Calculated properties

1. amorphous Si4O5N2 network, one NO molecule, most stable site in a single supercell, center 2.89 Å from the nearest unperturbed host atom, shortest guest–host distance d(N–O) = 2.88 Å: r²SCAN+rVV10 (remark: not checked against measurements; a learned potential made the glass; the search can miss sites where the gas takes an electron or reacts) insertion energy (from the gas phase, negative when bound) -0.38 eV, ΔZPE of dissolution 0.03 eV